First-principles data

Within PBEsol, a neutral barium vacancy defect in rhombohedral Ba2LaTaO6 (R-3) (40-atom cell) is found to have a net spin moment of the cell of 2 μB and a largest spin moment on one atom of 0.181 μB.
Within r²SCAN+D3(BJ), a neutral bismuth vacancy defect (next to 6 Se) in laitakarite (Bi4Se3) (R-3m) (28-atom cell) (remark: doubtful: the moment doesn't fit the electron count, so bands are partly filled on this k-mesh) is found to have a net spin moment of the cell of 0.556 μB and a largest spin moment on one atom of 0.064 μB.
Within LDA, carbon incorporated on the nitrogen sublattice (next to 1 In and 3 Sc) in orthorhombic ordered Sc0.5In0.5N (Pmn2_1) (1 in 16) is found to have a net spin moment of the cell of 0.998 μB and a largest spin moment on one atom of 0.332 μB.
Within PBE+D3(BJ), carbon incorporated on the nitrogen sublattice (next to 3 Ge and 1 Si) in monoclinic SnGe4SiN8 (C2/m) (6.25% C) (remark: doubtful) is found to have a net spin moment of the cell of 0.375 μB and a largest spin moment on one atom of 0.216 μB.
Sr substituting for Y in GdYPt2Bi2 (R3m) (1 in 4) was studied in PBEsol (remark: doubtful), where its net spin moment of the cell equals 28.3 μB and its largest spin moment on one atom equals 6.828 μB.
Sulfur incorporated on the chlorine sublattice in KCl (1 in 16) was studied in PBEsol, where its net spin moment of the cell equals 1 μB.
Nitrogen incorporated on the oxygen sublattice in argutite (GeO2) (1 in 16) was studied in PBEsol, where its net spin moment of the cell equals 0.999 μB and its largest spin moment on one atom equals 0.555 μB.
A neutral nitrogen vacancy defect (site 3 of 4) in trigonal ordered In0.75Al0.25N (P3m1) (32-atom cell) was studied in r2SCAN (remark: doubtful), where its net spin moment of the cell equals 0.500 μB and its largest spin moment on one atom equals 0.020 μB.
Within PBEsol, a neutral N vacancy in GaAl3N4 (P-43m) (32-atom cell) is found to have a net spin moment of the cell of 0.993 μB and a largest spin moment on one atom of 0.155 μB.
Within optB88-vdW, carbon incorporated on the nitrogen sublattice (next to 4 Sc and 2 Y) in orthorhombic YSc2N3 (Cmcm) (4.17% C) (remark: doubtful) is found to have a net spin moment of the cell of 0.223 μB and a largest spin moment on one atom of 0.052 μB.
Within revPBE+D3(BJ), Ge substituting for Ga (site 2 of 5) in InGa5As6 (P3m1) (1 in 20) (remark: doubtful) is found to have a net spin moment of the cell of 0.314 μB and a largest spin moment on one atom of 0.062 μB.
Within rev-vdW-DF2, a neutral Cl vacancy in ReNCl4 (I4) (24-atom cell) (remark: doubtful: the moment doesn't fit the electron count, so bands are partly filled on this k-mesh) is found to have a net spin moment of the cell of 0.776 μB and a largest spin moment on one atom of 0.264 μB.
Within r2SCAN, C substituting for N in willemite-II Si3N4 (I-43d) (1 in 16) is found to have a net spin moment of the cell of 1 μB and a largest spin moment on one atom of 0.384 μB.
Co substituting for Pd in PdCd3 (Pm-3m) (1 in 8) was studied in RPBE (remark: doubtful), where its net spin moment of the cell equals 1.075 μB and its largest spin moment on one atom equals 1.167 μB.
Niobium incorporated on the titanium sublattice (site 1 of 2) in orthorhombic HfZrTi2Se8 (Pmm2) (1 in 4) was studied in PBEsol (remark: doubtful), where its net spin moment of the cell equals 0.185 μB and its largest spin moment on one atom equals 0.083 μB.
Nitrogen incorporated on the oxygen sublattice (site 3 of 3) in monoclinic HfSn3O8 (C2/m) (12.5% N) was studied in PBEsol, where its net spin moment of the cell equals 1 μB and its largest spin moment on one atom equals 0.590 μB.